First-principles data

Compound  Space group  Method  E_f [eV/atom]
CuCd3O4  C2/m, no. 12  MACE-MPA-0 (machine-learned potential)  -0.94